Relaxed structures from a DFT study of the reaction S-H* + InMe3 → S-InMe2* + CH4 (first ligand exchange) on Ge(100)-(2×1), with one SH and one H on each dimer, and every SH on the same side of the row

They can include metastable forms and reference structures, such as a clean host or a free molecule. Learned potentials proposed many of the starting structures, and made any amorphous part.

A slab (C3Ge56H33InS4), relaxed in r2SCAN+rVV10 with the first 32 atoms held:
97
Lattice="11.3135 0 0 0 11.3135 0 0 0 30" pbc="T T F"
H 3.677 0.849 6.008
H 9.332 0.846 6.002
H 4.809 1.98 6.006
H 10.468 1.982 6.001
H 0.847 3.673 6.001
H 6.505 3.678 6.008
H 1.982 4.81 6.002
H 7.637 4.81 6.006
H 3.674 6.501 6
H 9.333 6.506 6.008
H 4.812 7.637 6.001
H 10.465 7.64 6.005
H 0.85 9.334 6.009
H 6.503 9.33 6.001
H 1.98 10.467 6.006
H 7.641 10.466 6
Ge 2.828 0 6.938
Ge 8.485 0 6.938
Ge 0 2.828 6.938
Ge 5.657 2.828 6.938
Ge 2.828 5.657 6.938
Ge 8.485 5.657 6.938
Ge 0 8.485 6.938
Ge 5.657 8.485 6.938
Ge 1.414 1.414 8.353
Ge 7.071 1.414 8.353
Ge 4.243 4.243 8.353
Ge 9.899 4.243 8.353
Ge 1.414 7.071 8.353
Ge 7.071 7.071 8.353
Ge 4.243 9.899 8.353
Ge 9.899 9.899 8.353
Ge 11.292 0.023 9.761
Ge 2.809 2.848 9.762
Ge 8.508 2.807 9.756
Ge 0.022 5.634 9.757
Ge 5.634 5.679 9.761
Ge 2.849 8.465 9.756
Ge 8.461 8.509 9.76
Ge 5.677 11.292 9.757
Ge 4.246 1.411 11.091
Ge 7.075 4.242 11.083
Ge 9.9 7.071 11.08
Ge 1.417 9.901 11.087
Ge 9.899 1.418 11.254
Ge 1.414 4.243 11.253
Ge 4.237 7.073 11.253
Ge 7.065 9.901 11.254
Ge 8.493 5.652 12.446
Ge 0.008 8.476 12.443
Ge 5.673 2.82 12.451
Ge 2.839 11.302 12.459
Ge 8.478 0.008 12.708
Ge 11.312 2.836 12.714
Ge 2.817 5.665 12.714
Ge 5.641 8.493 12.713
Ge 1.491 1.33 13.995
Ge 6.995 1.491 14.025
Ge 4.329 4.17 13.982
Ge 9.828 4.333 14.016
Ge 7.14 6.993 13.98
Ge 1.327 7.155 14.02
Ge 9.977 9.823 13.972
Ge 4.156 9.975 14.037
Ge 3.376 2.294 15.238
Ge 8.999 7.973 15.24
Ge 5.154 0.505 15.299
Ge 7.993 3.337 15.284
Ge 6.216 5.108 15.25
Ge 10.779 6.195 15.287
Ge 2.294 8.999 15.302
Ge 0.515 10.787 15.26
H 5.54 0.131 16.728
H 8.357 3.006 16.736
H 11.137 5.834 16.735
H 2.647 8.594 16.737
S 11.197 0.32 17.234
S 8.396 8.773 17.246
S 2.64 3.052 17.262
H 3.52 4.08 17.316
S 5.664 5.794 17.337
H 6.001 2.558 17.633
H 7.717 7.664 17.607
H 3.031 10.963 17.552
H 10.698 10.478 17.715
H 6.092 4.667 17.938
H 4.248 10.185 18.573
C 3.405 10.88 18.575
H 6.747 1.378 18.7
C 6.03 2.201 18.667
H 2.602 10.469 19.187
In 4.02 1.543 19.257
H 6.401 3.002 19.311
H 1.948 2.44 20.829
C 3.029 2.566 20.895
H 3.261 3.631 20.887
H 3.363 2.154 21.85

A slab (C3Ge56H33InS4), relaxed in r2SCAN+rVV10 with the first 32 atoms held:
97
Lattice="11.3135 0 0 0 11.3135 0 0 0 30" pbc="T T F"
H 3.677 0.849 6.008
H 9.332 0.846 6.002
H 4.809 1.98 6.006
H 10.468 1.982 6.001
H 0.847 3.673 6.001
H 6.505 3.678 6.008
H 1.982 4.81 6.002
H 7.637 4.81 6.006
H 3.674 6.501 6
H 9.333 6.506 6.008
H 4.812 7.637 6.001
H 10.465 7.64 6.005
H 0.85 9.334 6.009
H 6.503 9.33 6.001
H 1.98 10.467 6.006
H 7.641 10.466 6
Ge 2.828 0 6.938
Ge 8.485 0 6.938
Ge 0 2.828 6.938
Ge 5.657 2.828 6.938
Ge 2.828 5.657 6.938
Ge 8.485 5.657 6.938
Ge 0 8.485 6.938
Ge 5.657 8.485 6.938
Ge 1.414 1.414 8.353
Ge 7.071 1.414 8.353
Ge 4.243 4.243 8.353
Ge 9.899 4.243 8.353
Ge 1.414 7.071 8.353
Ge 7.071 7.071 8.353
Ge 4.243 9.899 8.353
Ge 9.899 9.899 8.353
Ge 11.291 0.023 9.762
Ge 2.808 2.848 9.762
Ge 8.509 2.806 9.756
Ge 0.022 5.634 9.756
Ge 5.634 5.679 9.761
Ge 2.848 8.465 9.756
Ge 8.461 8.509 9.761
Ge 5.678 11.292 9.757
Ge 4.246 1.41 11.09
Ge 7.076 4.242 11.082
Ge 9.901 7.072 11.08
Ge 1.416 9.899 11.087
Ge 9.898 1.417 11.255
Ge 1.412 4.242 11.252
Ge 4.238 7.074 11.252
Ge 7.067 9.904 11.256
Ge 5.675 2.818 12.448
Ge 8.497 5.65 12.445
Ge 0.006 8.477 12.446
Ge 2.838 11.302 12.456
Ge 8.476 0.011 12.715
Ge 11.308 2.836 12.716
Ge 2.817 5.665 12.709
Ge 5.642 8.494 12.713
Ge 1.491 1.33 13.99
Ge 6.992 1.497 14.031
Ge 4.328 4.17 13.973
Ge 9.821 4.328 14.02
Ge 7.149 6.997 13.977
Ge 1.329 7.153 14.019
Ge 9.977 9.824 13.98
Ge 4.158 9.979 14.035
Ge 3.368 2.301 15.233
Ge 6.206 5.12 15.243
Ge 9.01 7.965 15.244
Ge 5.149 0.511 15.3
Ge 7.981 3.347 15.297
Ge 10.786 6.185 15.289
Ge 2.294 9.002 15.295
Ge 0.517 10.792 15.263
H 5.54 0.127 16.726
H 8.358 3.01 16.742
H 11.145 5.828 16.738
H 2.649 8.598 16.733
H 5.081 6.869 16.985
S 11.215 0.31 17.246
S 2.597 3.072 17.235
H 3.518 4.061 17.325
S 8.412 8.745 17.261
S 5.657 5.711 17.362
H 5.894 2.669 17.516
H 3.061 10.934 17.574
H 7.835 7.592 17.66
H 10.7 10.468 17.711
H 6.734 1.508 18.544
C 5.99 2.307 18.545
H 4.313 10.217 18.599
C 3.453 10.89 18.594
In 4.03 1.589 19.216
H 6.358 3.131 19.159
H 2.669 10.477 19.229
H 1.917 2.521 20.695
C 2.995 2.586 20.843
H 3.28 3.637 20.906
H 3.233 2.107 21.796

A slab (C3Ge56H33InS4), relaxed in r2SCAN+rVV10 with the first 32 atoms held:
97
Lattice="11.3135 0 0 0 11.3135 0 0 0 30" pbc="T T F"
H 3.677 0.849 6.008
H 9.332 0.846 6.002
H 4.809 1.98 6.006
H 10.468 1.982 6.001
H 0.847 3.673 6.001
H 6.505 3.678 6.008
H 1.982 4.81 6.002
H 7.637 4.81 6.006
H 3.674 6.501 6
H 9.333 6.506 6.008
H 4.812 7.637 6.001
H 10.465 7.64 6.005
H 0.85 9.334 6.009
H 6.503 9.33 6.001
H 1.98 10.467 6.006
H 7.641 10.466 6
Ge 2.828 0 6.938
Ge 8.485 0 6.938
Ge 0 2.828 6.938
Ge 5.657 2.828 6.938
Ge 2.828 5.657 6.938
Ge 8.485 5.657 6.938
Ge 0 8.485 6.938
Ge 5.657 8.485 6.938
Ge 1.414 1.414 8.353
Ge 7.071 1.414 8.353
Ge 4.243 4.243 8.353
Ge 9.899 4.243 8.353
Ge 1.414 7.071 8.353
Ge 7.071 7.071 8.353
Ge 4.243 9.899 8.353
Ge 9.899 9.899 8.353
Ge 11.295 0.018 9.758
Ge 2.809 2.85 9.758
Ge 8.506 2.808 9.759
Ge 0.022 5.636 9.76
Ge 5.633 5.681 9.759
Ge 2.851 8.463 9.76
Ge 8.461 8.506 9.758
Ge 5.675 11.294 9.76
Ge 4.241 1.417 11.092
Ge 7.066 4.245 11.086
Ge 9.895 7.07 11.087
Ge 1.418 9.899 11.09
Ge 9.901 1.411 11.245
Ge 7.064 9.894 11.249
Ge 1.423 4.247 11.251
Ge 4.244 7.071 11.257
Ge 0.006 8.474 12.45
Ge 5.658 2.832 12.458
Ge 8.48 5.655 12.455
Ge 2.836 11.308 12.459
Ge 0.011 2.826 12.694
Ge 2.831 5.663 12.722
Ge 5.644 8.493 12.723
Ge 8.478 11.31 12.694
Ge 1.492 1.339 13.998
Ge 6.995 1.48 13.994
Ge 4.316 4.163 14.026
Ge 9.829 4.304 13.982
Ge 7.141 6.999 14.018
Ge 1.346 7.159 14.021
Ge 9.971 9.823 13.981
Ge 4.154 9.976 14.034
Ge 7.997 3.315 15.247
Ge 10.805 6.145 15.25
Ge 9.052 7.924 15.242
Ge 5.155 0.515 15.277
Ge 3.378 2.268 15.27
Ge 6.228 5.084 15.26
Ge 2.276 9.033 15.287
Ge 0.499 10.804 15.255
H 5.533 0.183 16.725
H 8.351 2.972 16.699
H 11.118 5.788 16.71
H 2.621 8.666 16.73
H 5.201 8.943 17.105
H 2.046 3.629 17.21
H 2.298 6.098 17.175
S 11.159 0.169 17.29
H 10.113 10.631 17.332
S 2.971 2.677 17.432
S 8.493 8.378 17.393
S 5.849 5.395 17.484
H 6.909 6.224 17.631
H 9.69 8.002 17.88
C 2.222 6.384 18.228
C 4.916 9.048 18.156
H 4.154 9.828 18.221
H 1.446 7.149 18.311
H 5.792 9.368 18.72
H 1.918 5.513 18.811
In 4.151 7.149 18.918
C 5.014 6.327 20.738
H 4.856 5.249 20.786
H 6.085 6.529 20.789
H 4.541 6.783 21.609

A slab (C3Ge56H33InS4), relaxed in r2SCAN+rVV10 with the first 32 atoms held:
97
Lattice="11.3135 0 0 0 11.3135 0 0 0 30" pbc="T T F"
H 3.677 0.849 6.008
H 9.332 0.846 6.002
H 4.809 1.98 6.006
H 10.468 1.982 6.001
H 0.847 3.673 6.001
H 6.505 3.678 6.008
H 1.982 4.81 6.002
H 7.637 4.81 6.006
H 3.674 6.502 6
H 9.333 6.506 6.008
H 4.812 7.638 6.001
H 10.465 7.64 6.005
H 0.85 9.334 6.009
H 6.503 9.33 6.001
H 1.98 10.467 6.006
H 7.641 10.466 6
Ge 2.828 0 6.938
Ge 8.485 0 6.938
Ge 0 2.828 6.938
Ge 5.657 2.828 6.938
Ge 2.828 5.657 6.938
Ge 8.485 5.657 6.938
Ge 0 8.485 6.938
Ge 5.657 8.485 6.938
Ge 1.414 1.414 8.353
Ge 7.071 1.414 8.353
Ge 4.243 4.243 8.353
Ge 9.899 4.243 8.353
Ge 1.414 7.071 8.353
Ge 7.071 7.071 8.353
Ge 4.243 9.899 8.353
Ge 9.899 9.899 8.353
Ge 11.291 0.023 9.761
Ge 2.808 2.848 9.762
Ge 8.508 2.806 9.756
Ge 0.022 5.634 9.756
Ge 5.634 5.68 9.761
Ge 2.849 8.465 9.757
Ge 8.46 8.509 9.761
Ge 5.678 11.292 9.757
Ge 4.245 1.411 11.089
Ge 7.075 4.242 11.082
Ge 9.901 7.072 11.08
Ge 1.416 9.9 11.087
Ge 9.898 1.417 11.255
Ge 1.412 4.242 11.252
Ge 4.237 7.073 11.252
Ge 7.066 9.903 11.256
Ge 5.674 2.818 12.448
Ge 8.496 5.65 12.443
Ge 0.006 8.477 12.444
Ge 2.839 11.303 12.457
Ge 8.477 0.011 12.713
Ge 11.309 2.835 12.716
Ge 2.817 5.664 12.71
Ge 5.642 8.494 12.713
Ge 1.492 1.331 13.992
Ge 6.993 1.497 14.028
Ge 4.327 4.168 13.976
Ge 9.821 4.329 14.017
Ge 7.148 6.996 13.976
Ge 1.329 7.153 14.016
Ge 9.977 9.824 13.978
Ge 4.158 9.978 14.034
Ge 3.371 2.298 15.238
Ge 6.207 5.118 15.243
Ge 9.009 7.965 15.241
Ge 5.152 0.509 15.298
Ge 7.982 3.346 15.293
Ge 10.785 6.186 15.284
Ge 2.295 9 15.293
Ge 0.518 10.789 15.261
H 5.546 0.127 16.723
H 8.364 3.008 16.737
H 11.144 5.827 16.732
H 2.653 8.594 16.729
H 5.08 6.859 16.993
S 11.216 0.304 17.246
S 2.616 3.058 17.249
H 3.538 4.047 17.335
S 8.412 8.744 17.259
S 5.661 5.701 17.365
H 5.919 2.643 17.518
H 3.056 10.936 17.58
H 7.848 7.587 17.664
H 10.691 10.463 17.704
H 6.767 1.52 18.58
C 6.009 2.305 18.555
H 4.338 10.207 18.558
C 3.476 10.877 18.588
In 4.058 1.568 19.227
H 6.356 3.148 19.155
H 2.711 10.45 19.238
H 1.973 2.357 20.838
H 3.204 3.635 20.839
C 3.045 2.557 20.874
H 3.428 2.188 21.827

A slab (Ge56H24S4), relaxed in r2SCAN+rVV10 with the first 32 atoms held:
84
Lattice="11.3135 0 0 0 11.3135 0 0 0 30" pbc="T T F"
H 3.677 0.849 6.008
H 9.332 0.846 6.002
H 4.809 1.98 6.006
H 10.468 1.982 6.001
H 0.847 3.673 6.001
H 6.505 3.678 6.008
H 1.982 4.81 6.002
H 7.637 4.81 6.006
H 3.674 6.502 6
H 9.333 6.506 6.008
H 4.812 7.638 6.001
H 10.465 7.64 6.005
H 0.85 9.334 6.009
H 6.503 9.33 6.001
H 1.98 10.467 6.006
H 7.641 10.466 6
Ge 2.828 0 6.938
Ge 8.485 0 6.938
Ge 0 2.828 6.938
Ge 5.657 2.828 6.938
Ge 2.828 5.657 6.938
Ge 8.485 5.657 6.938
Ge 0 8.485 6.938
Ge 5.657 8.485 6.938
Ge 1.414 1.414 8.353
Ge 7.071 1.414 8.353
Ge 4.243 4.243 8.353
Ge 9.899 4.243 8.353
Ge 1.414 7.071 8.353
Ge 7.071 7.071 8.353
Ge 4.243 9.899 8.353
Ge 9.899 9.899 8.353
Ge 11.291 0.022 9.762
Ge 8.507 2.806 9.756
Ge 2.807 2.851 9.76
Ge 0.022 5.636 9.756
Ge 5.634 5.68 9.762
Ge 2.848 8.465 9.756
Ge 8.463 8.507 9.761
Ge 5.679 11.292 9.757
Ge 4.242 1.411 11.085
Ge 7.071 4.239 11.085
Ge 9.901 7.069 11.086
Ge 1.414 9.896 11.088
Ge 9.896 1.417 11.253
Ge 1.414 4.247 11.251
Ge 4.238 7.076 11.252
Ge 7.069 9.901 11.252
Ge 8.494 5.646 12.448
Ge 5.663 2.819 12.451
Ge 0.007 8.474 12.454
Ge 2.837 11.303 12.451
Ge 8.481 0.002 12.712
Ge 11.309 2.837 12.707
Ge 2.819 5.669 12.711
Ge 5.647 8.495 12.711
Ge 1.489 1.338 13.978
Ge 6.985 1.481 14.018
Ge 4.316 4.171 13.984
Ge 9.832 4.329 14.019
Ge 7.145 6.994 13.977
Ge 1.33 7.149 14.029
Ge 9.976 9.819 13.99
Ge 4.162 9.979 14.026
Ge 3.347 2.306 15.243
Ge 6.21 5.1 15.233
Ge 0.523 10.79 15.249
Ge 5.125 0.528 15.291
Ge 7.98 3.332 15.264
Ge 10.779 6.192 15.294
Ge 8.993 7.964 15.254
Ge 2.299 9.014 15.284
H 5.485 0.173 16.74
H 8.313 3.002 16.727
H 11.141 5.819 16.738
H 2.66 8.656 16.733
S 11.075 0.033 17.28
S 2.561 2.899 17.259
H 7.265 7.804 17.312
S 8.313 8.653 17.278
S 5.588 5.59 17.359
H 3.693 3.53 17.635
H 0.914 0.605 17.68
H 6.76 5.219 17.905

A slab (C2Ge56H29InS4), relaxed in r2SCAN+rVV10 with the first 32 atoms held:
92
Lattice="11.3135 0 0 0 11.3135 0 0 0 30" pbc="T T F"
H 3.677 0.849 6.008
H 9.332 0.846 6.002
H 4.809 1.98 6.006
H 10.468 1.982 6.001
H 0.847 3.673 6.001
H 6.505 3.678 6.008
H 1.982 4.81 6.002
H 7.637 4.81 6.006
H 3.674 6.501 6
H 9.333 6.506 6.008
H 4.812 7.637 6.001
H 10.465 7.64 6.005
H 0.85 9.334 6.009
H 6.503 9.33 6.001
H 1.98 10.467 6.006
H 7.641 10.466 6
Ge 2.828 0 6.938
Ge 8.485 0 6.938
Ge 0 2.828 6.938
Ge 5.657 2.828 6.938
Ge 2.828 5.657 6.938
Ge 8.485 5.657 6.938
Ge 0 8.485 6.938
Ge 5.657 8.485 6.938
Ge 1.414 1.414 8.353
Ge 7.071 1.414 8.353
Ge 4.243 4.243 8.353
Ge 9.899 4.243 8.353
Ge 1.414 7.071 8.353
Ge 7.071 7.071 8.353
Ge 4.243 9.899 8.353
Ge 9.899 9.899 8.353
Ge 11.289 0.023 9.761
Ge 8.506 2.807 9.755
Ge 2.809 2.85 9.762
Ge 0.021 5.637 9.757
Ge 5.634 5.677 9.762
Ge 2.849 8.464 9.755
Ge 8.464 8.508 9.761
Ge 5.679 11.292 9.757
Ge 4.251 1.417 11.089
Ge 7.077 4.24 11.086
Ge 9.902 7.073 11.087
Ge 1.411 9.896 11.082
Ge 9.893 1.417 11.253
Ge 1.414 4.245 11.252
Ge 4.237 7.072 11.251
Ge 7.069 9.902 11.254
Ge 8.491 5.654 12.447
Ge 2.835 11.306 12.44
Ge 5.679 2.817 12.459
Ge 0.012 8.476 12.456
Ge 8.477 0.008 12.717
Ge 11.299 2.843 12.707
Ge 2.822 5.661 12.714
Ge 5.654 8.484 12.706
Ge 1.477 1.332 13.973
Ge 7.008 1.502 14.046
Ge 4.352 4.188 13.983
Ge 9.816 4.332 14.016
Ge 7.13 6.974 13.986
Ge 1.332 7.143 14.03
Ge 9.972 9.82 13.986
Ge 4.157 9.969 14.002
Ge 3.383 2.288 15.182
Ge 8.986 7.965 15.241
Ge 0.538 10.775 15.243
Ge 5.142 0.492 15.277
Ge 7.971 3.374 15.302
Ge 6.177 5.148 15.328
Ge 10.773 6.191 15.287
Ge 2.313 9 15.283
H 5.44 0.101 16.728
H 8.412 3.006 16.724
H 11.133 5.827 16.735
H 2.675 8.661 16.736
S 2.694 3.142 17.207
S 0.019 0.249 17.287
S 5.543 5.95 17.273
S 8.383 8.739 17.256
H 7.591 7.678 17.542
H 6.435 2.041 17.646
H 2.41 1.963 17.798
H 10.836 10.4 17.752
C 6.171 2.304 18.667
In 4.861 4.013 18.723
H 5.686 1.448 19.136
H 7.088 2.534 19.211
H 2.982 5.62 19.844
C 3.683 4.914 20.288
H 3.128 4.158 20.843
H 4.334 5.45 20.978

A slab (C2Ge56H29InS4), relaxed in r2SCAN+rVV10 with the first 32 atoms held:
92
Lattice="11.3135 0 0 0 11.3135 0 0 0 30" pbc="T T F"
H 3.677 0.849 6.008
H 9.332 0.846 6.002
H 4.809 1.98 6.006
H 10.468 1.982 6.001
H 0.847 3.673 6.001
H 6.505 3.678 6.008
H 1.982 4.81 6.002
H 7.637 4.81 6.006
H 3.674 6.501 6
H 9.333 6.506 6.008
H 4.812 7.637 6.001
H 10.465 7.64 6.005
H 0.85 9.334 6.009
H 6.503 9.33 6.001
H 1.98 10.467 6.006
H 7.641 10.466 6
Ge 2.828 0 6.938
Ge 8.485 0 6.938
Ge 0 2.828 6.938
Ge 5.657 2.828 6.938
Ge 2.828 5.657 6.938
Ge 8.485 5.657 6.938
Ge 0 8.485 6.938
Ge 5.657 8.485 6.938
Ge 1.414 1.414 8.353
Ge 7.071 1.414 8.353
Ge 4.243 4.243 8.353
Ge 9.899 4.243 8.353
Ge 1.414 7.071 8.353
Ge 7.071 7.071 8.353
Ge 4.243 9.899 8.353
Ge 9.899 9.899 8.353
Ge 11.289 0.023 9.761
Ge 8.506 2.807 9.754
Ge 2.808 2.85 9.762
Ge 0.021 5.637 9.757
Ge 5.634 5.677 9.762
Ge 2.849 8.463 9.755
Ge 8.464 8.509 9.761
Ge 5.679 11.292 9.756
Ge 4.251 1.416 11.087
Ge 7.076 4.24 11.085
Ge 9.901 7.073 11.087
Ge 1.411 9.895 11.083
Ge 9.892 1.416 11.253
Ge 1.413 4.245 11.251
Ge 4.237 7.072 11.252
Ge 7.068 9.903 11.255
Ge 8.49 5.655 12.447
Ge 2.836 11.304 12.439
Ge 5.677 2.817 12.457
Ge 0.011 8.475 12.457
Ge 8.476 0.009 12.718
Ge 11.297 2.844 12.706
Ge 2.82 5.661 12.713
Ge 5.653 8.484 12.707
Ge 1.476 1.332 13.969
Ge 7.006 1.504 14.046
Ge 4.35 4.188 13.98
Ge 9.814 4.333 14.016
Ge 7.129 6.974 13.986
Ge 1.331 7.143 14.031
Ge 9.969 9.819 13.987
Ge 4.157 9.969 14.005
Ge 3.38 2.288 15.179
Ge 8.984 7.965 15.243
Ge 0.537 10.776 15.239
Ge 5.143 0.493 15.279
Ge 7.968 3.378 15.303
Ge 6.171 5.152 15.328
Ge 10.77 6.192 15.288
Ge 2.311 9.001 15.283
H 5.44 0.109 16.733
H 8.411 3.004 16.723
H 11.126 5.824 16.737
H 2.67 8.664 16.737
S 2.684 3.141 17.201
S 0.02 0.25 17.283
S 5.518 5.96 17.265
S 8.376 8.732 17.26
H 7.568 7.679 17.529
H 6.41 2.051 17.661
H 2.366 1.967 17.785
H 10.893 10.386 17.767
C 6.184 2.349 18.682
In 4.834 4.026 18.724
H 5.749 1.501 19.209
H 7.118 2.631 19.168
H 2.913 5.608 19.801
C 3.627 4.928 20.265
H 3.087 4.171 20.832
H 4.261 5.495 20.947

A slab (C2Ge56H29InS4), relaxed in r2SCAN+rVV10 with the first 32 atoms held:
92
Lattice="11.3135 0 0 0 11.3135 0 0 0 30" pbc="T T F"
H 3.677 0.849 6.008
H 9.332 0.846 6.002
H 4.809 1.98 6.006
H 10.468 1.982 6.001
H 0.847 3.673 6.001
H 6.505 3.678 6.008
H 1.982 4.81 6.002
H 7.637 4.81 6.006
H 3.674 6.501 6
H 9.333 6.506 6.008
H 4.812 7.637 6.001
H 10.465 7.64 6.005
H 0.85 9.334 6.009
H 6.503 9.33 6.001
H 1.98 10.467 6.006
H 7.641 10.466 6
Ge 2.828 0 6.938
Ge 8.485 0 6.938
Ge 0 2.828 6.938
Ge 5.657 2.828 6.938
Ge 2.828 5.657 6.938
Ge 8.485 5.657 6.938
Ge 0 8.485 6.938
Ge 5.657 8.485 6.938
Ge 1.414 1.414 8.353
Ge 7.071 1.414 8.353
Ge 4.243 4.243 8.353
Ge 9.899 4.243 8.353
Ge 1.414 7.071 8.353
Ge 7.071 7.071 8.353
Ge 4.243 9.899 8.353
Ge 9.899 9.899 8.353
Ge 11.292 0.02 9.763
Ge 8.506 2.806 9.757
Ge 2.805 2.853 9.761
Ge 0.023 5.635 9.754
Ge 5.632 5.678 9.761
Ge 2.849 8.465 9.758
Ge 8.464 8.508 9.762
Ge 5.677 11.293 9.756
Ge 4.244 1.416 11.084
Ge 7.069 4.239 11.084
Ge 9.903 7.066 11.083
Ge 1.414 9.894 11.092
Ge 9.898 1.415 11.253
Ge 1.411 4.249 11.255
Ge 4.237 7.074 11.255
Ge 7.067 9.905 11.252
Ge 8.489 5.649 12.441
Ge 2.836 11.31 12.449
Ge 5.666 2.818 12.454
Ge 0.012 8.465 12.458
Ge 8.479 0.008 12.713
Ge 11.302 2.84 12.711
Ge 2.819 5.666 12.72
Ge 5.653 8.49 12.707
Ge 1.498 1.353 13.989
Ge 6.993 1.494 14.029
Ge 4.319 4.165 13.985
Ge 9.811 4.329 14.014
Ge 7.166 7.008 13.974
Ge 1.323 7.136 14.048
Ge 9.946 9.785 13.981
Ge 4.174 9.987 14.012
Ge 6.17 5.162 15.237
Ge 0.534 10.752 15.182
Ge 5.136 0.523 15.291
Ge 3.363 2.302 15.263
Ge 7.945 3.374 15.279
Ge 10.763 6.174 15.305
Ge 8.983 7.963 15.321
Ge 2.33 9.003 15.28
H 5.491 0.155 16.738
H 8.318 3.009 16.728
H 11.133 5.732 16.726
H 2.702 8.699 16.736
H 10.09 0.624 16.975
S 5.409 5.801 17.244
S 8.158 8.617 17.25
S 11.261 0.06 17.329
S 2.643 2.872 17.309
H 6.467 6.605 17.51
H 3.76 3.556 17.627
H 0.766 7.69 17.724
C 0.439 7.92 18.736
In 10.084 9.282 18.725
H 0.147 6.989 19.223
H 1.272 8.362 19.283
H 8.508 11.265 19.709
C 9.163 10.55 20.206
H 9.918 11.091 20.776
H 8.566 9.949 20.891

A slab (C2Ge56H29InS4), relaxed in r2SCAN+rVV10 with the first 32 atoms held:
92
Lattice="11.3135 0 0 0 11.3135 0 0 0 30" pbc="T T F"
H 3.677 0.849 6.008
H 9.332 0.846 6.002
H 4.809 1.98 6.006
H 10.468 1.982 6.001
H 0.847 3.673 6.001
H 6.505 3.678 6.008
H 1.982 4.81 6.002
H 7.637 4.81 6.006
H 3.674 6.502 6
H 9.333 6.506 6.008
H 4.812 7.638 6.001
H 10.465 7.64 6.005
H 0.85 9.334 6.009
H 6.503 9.33 6.001
H 1.98 10.467 6.006
H 7.641 10.466 6
Ge 2.828 0 6.938
Ge 8.485 0 6.938
Ge 0 2.828 6.938
Ge 5.657 2.828 6.938
Ge 2.828 5.657 6.938
Ge 8.485 5.657 6.938
Ge 0 8.485 6.938
Ge 5.657 8.485 6.938
Ge 1.414 1.414 8.353
Ge 7.071 1.414 8.353
Ge 4.243 4.243 8.353
Ge 9.899 4.243 8.353
Ge 1.414 7.071 8.353
Ge 7.071 7.071 8.353
Ge 4.243 9.899 8.353
Ge 9.899 9.899 8.353
Ge 11.288 0.023 9.761
Ge 8.506 2.807 9.755
Ge 2.809 2.851 9.762
Ge 0.02 5.637 9.758
Ge 5.635 5.677 9.763
Ge 2.849 8.463 9.756
Ge 8.464 8.509 9.762
Ge 5.679 11.292 9.757
Ge 4.252 1.417 11.089
Ge 7.077 4.24 11.087
Ge 9.901 7.073 11.089
Ge 1.411 9.895 11.083
Ge 9.892 1.417 11.254
Ge 1.413 4.246 11.252
Ge 4.237 7.073 11.252
Ge 7.068 9.902 11.255
Ge 8.491 5.654 12.45
Ge 2.836 11.304 12.441
Ge 5.678 2.817 12.461
Ge 0.012 8.476 12.458
Ge 8.476 0.008 12.719
Ge 11.298 2.844 12.706
Ge 2.821 5.662 12.714
Ge 5.653 8.484 12.709
Ge 1.475 1.332 13.97
Ge 7.006 1.502 14.049
Ge 4.351 4.189 13.983
Ge 9.815 4.332 14.019
Ge 7.129 6.974 13.989
Ge 1.332 7.144 14.032
Ge 9.971 9.819 13.988
Ge 4.158 9.971 14.007
Ge 3.378 2.29 15.18
Ge 8.986 7.965 15.244
Ge 0.537 10.776 15.243
Ge 5.14 0.496 15.283
Ge 7.968 3.375 15.305
Ge 6.174 5.148 15.331
Ge 10.772 6.192 15.29
Ge 2.312 9.002 15.285
H 5.436 0.113 16.736
H 8.407 3.008 16.728
H 11.132 5.828 16.739
H 2.672 8.663 16.739
S 2.681 3.145 17.2
S 0.018 0.247 17.287
S 5.539 5.947 17.277
S 8.383 8.736 17.261
H 7.59 7.677 17.543
H 6.456 2.049 17.684
H 2.387 1.968 17.789
H 10.868 10.388 17.762
C 6.153 2.308 18.696
In 4.837 4.013 18.722
H 5.656 1.448 19.146
H 7.049 2.541 19.274
H 2.983 5.661 19.827
C 3.632 4.907 20.27
H 3.02 4.153 20.765
H 4.269 5.384 21.015
